DFT results

α-cristobalite SiO2(101) with 4.9 single silanols per nm², reaction O-GaMe2* + H → O-GaMe(CH2)* + H2 (hydrogen abstraction by a radical; following O-H* + GaMe3 → O-GaMe2* + CH4; the grafted Ga is bonded to one O and one OH of the surface), 1.63 nm² cell
functional: HSE06-D3(BJ)//r2SCAN+rVV10
remark: not checked against measurements
E(separated products) − E(separated reactants): 0.03 eV
ΔE (separated reactants → adsorbed products, before desorption): -0.05 eV
volatile by-product desorption energy: 0.08 eV

O2 adsorbed on the clean NiAl(110) surface, coverage 1.08 per nm², reacted: split into 2 × O (on Al and Ni), 1 O-O bond opened
functional: RPBE
remark: the same calculation in r2SCAN+rVV10 missed its lab check
reaction energy for chemisorption from the gas, with reaction at the surface (negative = exothermic): -5.61 eV